We ran DFT-LDA on Ag2AsS3 [Imm2, No. 44] and found that its ΔH_f is -0.14 eV atom⁻¹.
When CeZn2GaAl [Imm2] is calculated with HSE06 hybrid DFT, the ΔH_f is -0.67 eV atom⁻¹.
We ran rev-vdW-DF2 on K3Ag3Sb2 [R-3m, No. 166] and found that its ΔH_f is -0.34 eV atom⁻¹.
We ran rMS-RPBEl on Ra4SbP3H4 [R3m] and found that its ΔH_f is -0.61 eV atom⁻¹.